ordered NaMgSb₀.₅P₀.₅ (space group #8) | HSE03 (remark: doubtful: it includes the strain energy of another functional's geometry) | mixing energy relative to NaMgP and NaMgSb in the P63mc structure 17.89 meV per atom